Computed values

formula; symmetry; system; method; remark; result
InGaZnO4; P2/m; vanadium (V, which isn't a vacancy) on Ga's site, Ga and Zn ordered in rows, charge +1, spin 1/2, about Cs symmetry, nucleus: O with 1 V at 1.86 Å, 1 Ga at 1.93 Å and 1 Zn at 2.04 Å, 1.86 Å from the atom with the most spin, mean of 2 alike; r2SCAN on HSE06 geometries; -; "eQV_zz/h at the ¹⁷O nucleus 5.04 MHz; ∫(ρ↑ − ρ↓) dV over the atom's Voronoi cell 0.021 electrons"
dissociative electron attachment to gas-phase W(PF₃) giving W⁻ + PF₃; -; -; B2GP-PLYP-D3(BJ)//ωB97X-D3(BJ); "not checked against measurements; includes a large, rough spin-orbit shift; a ground state's spin is unsure"; thermodynamic energy threshold E_thr at 0 K 0.15 eV